According to DFT-LDA, CsCl-type ruthenium monosilicide(110) surface (4.1 Å thick film) (remark: doubtful: it includes the strain energy of another functional's geometry) has a surface energy per unit area of 2.2 J/m^2.
At the PBEsol+D3(BJ) level, AlIn₂P₂Sb(100) surface (No. 44) (8.4 Å thick film) (remark: doubtful: it includes the strain energy of another functional's geometry) shows a surface energy per unit area of 0.9 J/m^2.